Simulation summary

At the HISS level, the (010) face of GeNi₅ (space group Cmmm, orthorhombic) (thickness t = 20.7 Å) shows a calculated band gap Eg of 0.00 eV.

According to r2SCAN meta-GGA, Mo₄Si₃W₂ (space group C2, monoclinic) has a ΔHf of 0.38 eV per atom.

At the HSE03 level, the (101̄0) face of BiMg₅ (space group R32, rhombohedral) (thickness t = 6.4 Å) shows a calculated band gap Eg of 0.00 eV.

According to r2SCAN+SOC, neutral V_Hf in ordered Hf₂In₀.₅Ga₀.₅ (space group P4/mcc, tetragonal) (24-site supercell) has a density of states within about 0.4 eV of the Fermi energy of 0.830 states/eV per atom.

According to HSE06 hybrid DFT, Cs2Al2P2O9 (space group P-1) has a calculated maximum bandgap in the neighbourhood of the Fermi energy of 6.828 eV and a calculated E_gap (HOMO-LUMO) of 6.828 eV.

At the MACE-MPA-0 (machine-learned potential) level, neutral V_In in a sheet of InS₃Si (30-atom supercell, elemental reference states) shows a formation energy of 0.98 eV.

At the r2SCAN meta-GGA level, a neutral Se vacancy (5-fold site) in Ba3MgLa3Se8 (space group R-3m) (30-atom cell, from the pure elements) shows a formation energy of 4.95 eV.

According to rSCAN, AlCoHf₃InZr₃ (space group P6̄, hexagonal) (remark: doubtful: it includes the strain energy of another functional's geometry) has a ΔHf of -0.29 eV per atom.

Measurements on O3W (P21/c) find a refractive index of 2.5 (single crystal, 298 K, mean of principal indices, modified Chaulnes method). At the SCAN+rVV10 level, O₃W (space group R3̄c, rhombohedral) shows an absorption edge at α = 10 μm⁻¹ of 2.071 eV, an optical reflectance for 589 nm light of 34.75 %, an index of refraction n for 589 nm light of 3.783, a k at 589 nm of 0.561, an index of refraction n for 193 nm light of 1.087 and a k at 193 nm of 1.276.

According to GGA-PBEsol, the (100) surface of SrRuRhP2 (space group I-4m2) (7.9 Å film) has a density of states within about 0.2 eV of the Fermi energy of 0.601 states/eV per atom.

At the r2SCAN meta-GGA level, the (001) face of EuH₂ (space group Pnma, orthorhombic) (thickness t = 13.8 Å) shows a net magnetic moment μ of 2.33 μB per atom.

At the r2SCAN meta-GGA level, the (100) face of AlAsB₂P₂ (space group C2, monoclinic) (thickness t = 10.3 Å) shows an electron affinity χ of 4.19 eV.

At the HSE03 level, Sb_Si (next to 1 Mo, 5 Si and 4 W) in Mo₂Si₁₀TaW₂ (space group I4/mmm, tetragonal) (doped with 10% antimony) shows a density of states within about 0.4 eV of the Fermi energy of 0.209 states/eV per atom.

At the GGA-PBEsol level, neutral Cᵢ in Ir₃Pt (space group I4/mmm, tetragonal) (32-site supercell) shows a density of states within about 0.4 eV of the Fermi energy of 1.064 states/eV per atom.

In the lab, Ag5O6Pb2 (P-31m) shows a = 5.932, c = 6.41 Å. According to r2SCAN meta-GGA, Ag₅O₆Pb₂ (space group P3̄1m, trigonal) has a unit-cell parameter a of 5.946 Å and a lattice parameter c of 6.468 Å.

At the GGA-PBEsol level, Ba2Au3 (space group R-3m) shows a density of states within about 0.2 eV of the Fermi energy of 0.490 states/eV per atom, an arithmetic mean of the Voigt and Reuss shear moduli of 14.72 GPa, an E_VRH of 39.38 GPa, a second-order elastic constant C11 of 73.22 GPa, a second-order elastic constant C12 of 47.30 GPa and a second-order elastic constant C13 of 30.47 GPa.